Calculated properties

| crystal | space group | functional | cell volume per atom [Å³ per atom] |
|---|---|---|---|
| Li3Ag3Pb2 | R3m | r2SCAN meta-GGA | 19.1 |
| Po6Rb2Tl | I4/mmm | r²SCAN+rVV10 | 42.6 |
| Bi2GeTe3 | P4/mmm | r²SCAN+D4 | 32.3 |
| Th2SiO6 | C2 | r²SCAN+rVV10 | 13.4 |